| Compound | Symmetry | System | Functional | Remark | Result |
|---|---|---|---|---|---|
| NiB$_4$O$_7$ | Cmcm, No. 63 | - | r2SCAN+U | - | calculated smallest direct gap 3.64 eV |
| c-trizirconium tetranitride | I$\bar{4}$3d, No. 220 | - | HSE06 | - | HSE06 conduction-band complexity factor 1.9; effective mass m* of electrons along the axis of smallest mass from the HSE06 hybrid functional 0.41 m0; effective mass m* of electrons along the axis of largest mass from the HSE06 hybrid functional 0.41 m0; HSE06 minimum direct CB1–CB2 splitting near the CBM 0.00 eV; assured Fermi surface complexity factor for electrons from HSE06 1.9; assured electron DOS mass m$_{de}$ calculated with the HSE06 hybrid functional 0.64 m0 |
| AlGe3Sb | Pnma | (111) surface | r2SCAN+rVV10 | may be polar | surface energy γ 1.04 J/m^2 |
| C$_{16}$H$_{20}$B$_2$N$_2$ | P2$_1$/c, No. 14 | - | r2SCAN+D4 | - | K$_0$ 14 GPa |
| ordered Mg$_{0.5}$Cd$_{0.5}$S | P3m1, No. 156 | - | HSE06 | - | calculated smallest direct gap 2.91 eV |
| Li3N | Fm-3m | temperature: 600, bands: hse06, doping: 21 | Boltzmann transport with scattering in proportion to the density of states (r2SCAN's bands fitted to HSE06's, with spin-orbit coupling) | - | Seebeck coefficient α with DOS-proportional scattering at an n-type doping level of 10²¹ cm⁻³ and 600 K -58 μV/K; S (p-type, 10²¹ cm⁻³, 600 K, 1/τ ∝ DOS) 164 μV/K |
| Cs$_3$Ca$_2$Mo$_2$O$_8$(AsO$_4$) | C2/c, No. 15 | - | r2SCAN | - | K$_0$ 44 GPa |
| Lu$_3$BiMo$_2$O$_{12}$ | P2$_1$/c, No. 14 | temperature: 300 | Boltzmann equation in PET-MAD, on a structure that the potential relaxed and DFT didn't | - | coherence fraction κ$_C$/κ$_L$ at room temperature (MLIP, BTE) 48.51 %; fractional four-phonon scattering rate Γ$_4$/Γ$_{tot}$ of heat-carrying phonons at room temperature from the Boltzmann transport equation (BTE) using an ML interatomic potential 9.6 %; phonon mean free path at 50% cumulative lattice thermal conductivity at room temperature (BTE, machine-learning potential) 8.2 nm; κ$_L$ along a at room temperature (MLIP, BTE) 1.26 W m-1 K-1; lattice thermal conductivity κ$_b$ at room temperature from BTE calculations with an ML potential 1.07 W m-1 K-1; MLIP-based BTE lattice thermal conductivity along c at room temperature 1.41 W m-1 K-1 |